Computed values

Within harmonic transition-state theory on r2SCAN+rVV10//rev-vdW-DF2, the bond scission of adsorbed CH3CH2CHC that gives CH3CHCHC* and H* on rhodium (211) (remark: the same calculation in rev-vdW-DF2 missed its lab check on barriers; the slab's lower magnetic state isn't used) is found to have a log10(k_1/s⁻¹), forward step, T = 200 °C of 12.2, a log10(k_1/s⁻¹), forward step, T = 300 °C of 12.3, a log10(k_1/s⁻¹), forward step, T = 400 °C of 12.3 and a log₁₀(k_−1/s⁻¹), reverse step, per site with θ = 1 for each reacting adsorbate, T = 300 °C of 6.6.

Within r2SCAN with semicore states, an O atom (bonded to 1 In and 2 Ga at 1.85 to 2.24 Å) in low-density a-InGaZnO4 (ρ = 5.24 g/cm³) (defect-free, quenched sample 7) (remark: such values missed their lab check; a learned potential made the glass) is found to have an electric quadrupole coupling constant C_Q of the O-17 nucleus of 5.09 MHz.

The initial uptake of HfCl4 with no inhibitor on bare Cu(111) versus α-cristobalite SiO2(101) with 4.9 Cl per nm² (precursor at 10 Pa) was studied in transition-state theory on r2SCAN+rVV10 (no better than guessing on published processes) (remark: this method missed its lab check on sticking probabilities; first steps on ideal surfaces, not a film's selectivity; the limits are for a further step that takes 1 s or no time; this approach missed its lab check on selectivity), where its lower limit of log10 of the uptake rate on Cu(111) over that on chlorinated cristobalite (150 °C) equals 27.6, its lower limit of log10 of the uptake rate on Cu(111) over that on chlorinated cristobalite (250 °C) equals 20.2, its lower limit of log10 of the uptake rate on Cu(111) over that on chlorinated cristobalite (350 °C) equals 15.2, its upper limit of log10 of the uptake rate on Cu(111) over that on chlorinated cristobalite (150 °C) equals 36.5, its upper limit of log10 of the uptake rate on Cu(111) over that on chlorinated cristobalite (250 °C) equals 32.8 and its upper limit of log10 of the uptake rate on Cu(111) over that on chlorinated cristobalite (350 °C) equals 30.2.

gaseous Rh(PMe3) (name: (trimethylphosphine)rhodium) was studied in ωB97M-V//ωB97X-D3(BJ) (remark: more diffuse functions might bind the anion more; the ion is at best metastable), where its weight of Rh-centered 4d orbitals in the relaxed anion's excess-electron orbital equals 98 % and its root-mean-square (RMS) radius of the orbital occupied by the extra electron in the geometry-optimized anion equals 1.1 Å.

Within transition-state theory on r2SCAN+rVV10, one triplet O2 molecule in amorphous SiO2 of ordinary density, built by bond switching (remark: this method missed its lab check on average over such films; the glass is a bond-switching model; the search can miss sites where the gas takes an electron or reacts; uncertain by an order of magnitude or more; this model of silica is too open, and so too permeable) is found to have a median log10 gas permeability over 5 cells (mol·m⁻¹·s⁻¹·Pa⁻¹, dilute limit, 25 °C) of -23.2, a median log10 gas permeability over 5 cells (mol·m⁻¹·s⁻¹·Pa⁻¹, dilute limit, 200 °C) of -20.3, a median log10 gas permeability over 5 cells (mol·m⁻¹·s⁻¹·Pa⁻¹, dilute limit, 400 °C) of -18.8 and a median log10 gas permeability over 5 cells (mol·m⁻¹·s⁻¹·Pa⁻¹, dilute limit, 900 °C) of -17.1.

Arsenic incorporated on the oxygen sublattice in tetragonal germanium oxide was studied in DFT-HSE06 (remark: the host's gap may be too narrow; not checked against measurements), where its trap level E_t − E_v (3+/1+) equals 2.59 eV, its trap depth E_c − E_t (3+/1+) equals 1.22 eV, its trap level E_t − E_v (1+/0) equals 2.68 eV, its trap depth E_c − E_t (1+/0) equals 1.13 eV, its trap level E_t − E_v (0/1−) equals 3.48 eV and its trap depth E_c − E_t (0/1−) equals 0.32 eV.

Within B2GP-PLYP-D3(BJ)//ωB97X-D3(BJ), gaseous BH3(PMe3) (name: trihydrido(trimethylphosphine)boron) (remark: not checked against measurements) is found to have a vertical ionisation energy (VIE) of 9.94 eV and an adiabatic ionisation energy of 8.67 eV.

Within r2SCAN-D4//ωB97X-D3(BJ), the dissociation of gaseous Rh(OAc)3 into Rh(OAc)2 and OAc (remark: not checked against measurements) is found to have a BDE at 0 K of 3.06 eV.

An added N atom (bonded to 1 O at 1.36 Å and 2 Al at 1.91 to 1.99 Å; 2.4 Å into the amorphous Al2O3 from the interface) at an O vacancy with 2 N in place of 2 O beside it (charge +3; spin moment 1 μB; 1.3 Å into the amorphous Al2O3 from the interface) in a stack of amorphous Al2O3 on amorphous InGaZn4O7 was studied in DFT-HSE06 (remark: one small model of the interface; includes a wider rearrangement of the stack; atoms move off their sites), where its nitrogen partial atomic charge (IAO scheme, ground state) equals -0.30 e.

the formation of [PbF3]⁻ from [PbF2(H2O)] and F⁻ in water with release of H2O was studied in PBE0-D3(BJ)/SMD//B3LYP-D4 with 12 explicit outer waters (remark: the same calculation in ωB97M-V/SMD missed its lab check; the method's mean absolute error on like measurements is 2.2 log units), where its log10 of the association constant at 25 °C equals 0.4.

Within TASK on r2SCAN+rVV10 geometries, a ferroelectric Pca2_1 ZrO2(001) film sandwiched between Hf-terminated HfN(111) electrodes under short-circuit conditions (8 cation planes thick, rock-salt HfN strained to fit the film, abrupt single-domain model, polarization counted from cubic fluorite) (remark: the same calculation in HSE06 missed its lab check; a band edge is near the Fermi level in r2SCAN+rVV10, so carriers may spill into the film) is found to have an electron injection barrier at the electrode from which the polarization points away of 1.06 eV, a Φ_n (P pointing toward the interface) of 0.06 eV, a hole barrier height for polarization directed away from the interface of 4.07 eV and a hole Schottky barrier height with polarization pointing toward the interface of 5.08 eV.

Within PBE0-D3(BJ)//ωB97X-D3(BJ), the reaction NbBr5(g) + SiH3N(CH3)2(g) → Nb(N(CH3)2)Br4(g) + SiH3Br(g) (ligand exchange) (remark: not checked against measurements) is found to have an enthalpy change from reactants to products at 298 K of -45.2 kJ/mol.

C in P63/mmc (graphitic structure, in tension along [0001], other stresses relaxed) was studied in r2SCAN+rVV10, where its true axial stress σ_t under 15% tensile strain equals 2.33 GPa, its true axial stress σ_t under 17.5% tensile strain equals 2.31 GPa, its true axial stress σ_t under 20% tensile strain equals 2.24 GPa and its true axial stress σ_t under 22.5% tensile strain equals 2.13 GPa.

the reaction 45/13 Al3Ta(s) + Al(CH3CH(CH2)CH3)3(g) → 37/13 Al4C3(s) + 45/13 TaC(s) + 27/2 H2(g) was studied in r2SCAN+rVV10//rev-vdW-DF2 (remark: this method missed its lab check, putting depositions too far uphill), where its electronic contribution to the reaction energy equals 0.75 eV, its ΔG at 200 °C with each gas at 1 bar equals -8.94 eV, its ΔG at 300 °C with each gas at 1 bar equals -10.32 eV and its ΔG at 400 °C with each gas at 1 bar equals -11.74 eV.

Within DFT-HSE06, rhodium incorporated on the zirconium sublattice in monoclinic zirconium oxide in P2_1/c, monoclinic (net spin 1 μB at charge -2 and 0 μB at charge -3) (remark: one charge is never the lowest (negative U)) is found to have a trap level E_t − E_v (2−/3−) of 4.00 eV and a trap depth E_c − E_t (2−/3−) of 1.29 eV.

the Kr + Cd system (two neutral atoms in free space) (lowest electronic state found, relative to the separate atoms) was studied in scalar-relativistic r2SCAN (remark: not checked against measurements), where its interaction energy at a separation of 2.2 Å equals 2.733 eV, its interaction energy at a separation of 2.4 Å equals 1.498 eV, its interaction energy at a separation of 2.6 Å equals 0.828 eV, its interaction energy at a separation of 2.8 Å equals 0.455 eV, its interaction energy at a separation of 3 Å equals 0.245 eV and its interaction energy at a separation of 3.25 Å equals 0.106 eV.